crystal	symmetry	system	experimental value	theory	remark	result
triclinic zirconium bromide ZrBr2	P-1	-	ZrBr2 (phase not stated): density = 5 g/cm³	r2SCAN+rVV10	-	mass density 5.04 g/cm^3; energy relative to the most stable decomposition products 60 meV/atom; cohesive energy 4.44 eV/atom
cubic potassium magnesium chloride KMgCl3	Pm-3m	-	-	r2SCAN0	-	heat of formation -2.23 eV/atom
Li2RuCdSn	R3m	-	-	r2SCAN+rVV10	-	atomic volume 16.6 Å^3/atom
orthorhombic cerium cobalt germanide Ce3Co2Ge7	Cmmm	-	-	DFT (r2SCAN)	-	total magnetic moment per atom 0.11 Bohr magnetons per atom
CsRh4Zn2P2	P4/mmm	-	-	DFT (r2SCAN)	metallic, and in good metals electrons carry most of the heat	Debye velocity vD 2.65 km/s; longitudinal sound velocity along the fastest direction 5.08 km/s; slowest speed of sound in any crystal direction 2.02 km/s; acoustic impedance Z (polycrystal) 31.0 MRayl; Cahill–Watson–Pohl κL,min at room temperature 0.68 W/m-K
Be3P2	Ia-3	-	-	diffusion Monte Carlo on cohesion (with LDA's fixed nodes)	-	DMC cohesive energy 3.62 eV/atom
RbPtBi	P21/m	no spin	-	DFT (r2SCAN)	-	heat of formation -0.36 eV/atom
tetragonal cesium lithium mercury bromide CsLiHg2Br6	I4/mcm	-	-	r2SCAN+rVV10	-	mass density 4.52 g/cm^3; energy relative to the most stable decomposition products 61 meV/atom; cohesive energy 2.32 eV/atom
cubic cesium potassium oxide CsKO	F-43m	-	-	r2SCAN+rVV10	-	heat of formation -1.14 eV/atom
tetragonal Zr-Co-Be compound Zr4CoBe	I422	-	-	DFT (r2SCAN)	-	atomic volume 18.0 Å^3/atom
dawsonite-type NaGa(CO3)(OH)2	-	-	-	DD-r2SCANH with spin-orbit coupling	-	calculated E_gap 8.78 eV
tetragonal Li2MgSiO4	I-42m	-	-	r2SCAN+U	-	total magnetic moment per atom 0.00 Bohr magnetons per atom